DFT results

Q: What does SevenNet-0 (machine-learned potential) give for ScAg$_5$ (F-43m)?
A: The atomic volume is 19.3 Å^3/atom.

Q: What does GGA-PBEsol give for NbRu$_2$Mo$_5$ (I4/mmm)?
A: The D(E) averaged from about 0.2 eV below to about 0.2 eV above E$_F$ is 1.201 states/eV per atom, the polycrystalline shear modulus in the Voigt-Reuss-Hill approximation is 89.16 GPa, the Hill-averaged Young's modulus is 241.4 GPa, the elastic constant C$_{11}$ is 383.5 GPa, the elastic constant C$_{12}$ is 207.8 GPa and the elastic constant C$_{13}$ is 235.0 GPa.

Task: estimate the GGA-PBEsol result for InNiSb (F-43m).
Answer: elastic constant C$_{44}$ 32.57 GPa, VRH Poisson's ratio 0.328, polycrystalline longitudinal sound velocity 4.206 km/s, transverse elastic wave velocity in the polycrystal 2.130 km/s and Debye temperature derived from elastic moduli 263.0 K

Task: estimate the r²SCAN result for MgWCl6 (R-3) (remark: without LO-TO splitting).
Answer: highest Γ-point phonon frequency 362 1/cm

Task: estimate the GGA-PBEsol result for K$_2$CaI$_4$ (C2/m).
Answer: orientationally averaged electronic relative permittivity ε$_r$,∞ 3.450 and n$_∞$ (orientational average) 1.857

Task: estimate the SevenNet-l3i5 (machine-learned potential) result for Ga4SiO4 (I-4).
Answer: elastic constant C$_{44}$ 32.23 GPa, VRH Poisson's ratio 0.350, polycrystalline longitudinal sound velocity 4.938 km/s, transverse elastic wave velocity in the polycrystal 2.374 km/s and Debye temperature derived from elastic moduli 314.5 K

Task: estimate the r2SCANh result for Na$_2$AlH$_5$ (P4/mmm).
Answer: atomic volume 11.9 Å^3/atom

Q: What does SevenNet-0 (machine-learned potential) give for MnFe$_2$Hf$_3$Sb$_6$ (P-31m) (remark: doubtful: it relaxed to a cell whose proportions differ from the given one's by over 8%)?
A: The atomic volume is 21.3 Å^3/atom.

Q: What does GGA-PBEsol give for Heusler VNi$_2$Sn (Fm-3m)?
A: The net magnetic moment μ is 0.15 μB/atom.

Task: estimate the LDA result for Sr2MgTeO6 (C2/m) (remark: doubtful: it includes the strain energy of another functional's geometry).
Answer: heat of formation -2.71 eV per atom

Task: estimate the PET-OMAD-S (machine-learned potential) result for Lu2SbTe (P4/mmm).
Answer: lowest zone-center optical phonon frequency (negative if imaginary) -64.29 1/cm

Q: What does GGA-PBEsol give for CaZrO3 (R-3)?
A: The CBM effective mass is 1.82 m₀.